Computed values

Task: estimate the HSE result for trigonal LaIrSb (P31m).
Answer: density of electronic states g(E) within roughly 0.4 eV on either side of the Fermi level 0.432 states/eV per atom

Task: estimate the r2SCAN+SOC result for Au4Li3 (Immm).
Answer: density of electronic states g(E) within roughly 0.4 eV on either side of the Fermi level 0.238 states/eV per atom